First-principles data

Ca<sub>4</sub>Ba<sub>2</sub>SeTe<sub>5</sub> (C2/m); DFT-LDA; calculated band gap: 1.40 eV
CoPdPt6Ge4 (Pm); hybrid DFT (HSE06); calculated band gap: 0.00 eV
CdAgNaSeS (P3m1), 2 + 2 superlattice; hybrid DFT (HSE06); calculated band gap: 0.66 eV
Po<sub>3</sub>AsP (P2/c), 2 + 2 superlattice; rev-vdW-DF2; calculated band gap: 0.00 eV
NiPdFe<sub>3</sub>Mn (Pm); hybrid DFT (HSE06); calculated band gap: 0.00 eV
Ru<sub>4</sub>HgCdP<sub>2</sub> (C2/m), 2 + 2 superlattice; DFT (r2SCAN); calculated band gap: 0.00 eV
FeMoV<sub>3</sub>Ti<sub>3</sub> (R3), 1 + 1 superlattice; WC; calculated band gap: 0.00 eV
Ir<sub>3</sub>ScB<sub>2</sub> (P6/mmm); LDA (VWN); calculated band gap: 0.00 eV
1T-TaS2 (P-3m1); HSE06+D3(BJ); calculated band gap: 0.00 eV
MoAsP (Pmc2<sub>1</sub>), 1 + 1 superlattice; DFT (PBEsol); calculated band gap: 0.00 eV
Ag<sub>2</sub>YbLiSbP (P3m1), 1 + 1 superlattice; DFT-LDA (remark: 4f levels left out); calculated band gap: 0.00 eV
InFe<sub>2</sub>S<sub>2</sub> (I4/mmm); SCAN+rVV10; calculated band gap: 0.00 eV